Computed values

We ran DFT (PBEsol) on Hf2V2C3As (P63/mmc) (rich: C) and found that its surface energy of the most stable facet and termination in the C-rich limit is 1.00 J m⁻² and its WF of the most easily formed facet in its most stable termination at the carbon-rich chemical potential limit is 5.50 eV.
We ran DFT (r2SCAN) on Re3TcC2 (P63/mmc, no. 194) (rich: C) and found that its surface energy of the most stable facet and termination in the C-rich limit is 3.63 J m⁻².
When Ta4Mo3PtC2N4 (P-6m2, no. 187) (rich: C) is calculated with DFT (PBEsol), the surface energy of the most stable facet and termination in the C-rich limit is 2.00 J m⁻² and the WF of the most easily formed facet in its most stable termination at the carbon-rich chemical potential limit is 5.39 eV.